DFT results

Q: What does LDA+SOC give for AcH2 (space group Fm-3m) (-1.5% uniaxial strain along [111])?
A: The density of states within about 0.2 eV of the Fermi level is 0.300 states/eV per atom, the mean Fermi velocity is 5.663 10⁵ m/s, the energy relative to the unstrained cell is 1.274 meV/atom and the uniaxial stress, positive in tension is -1.658 GPa.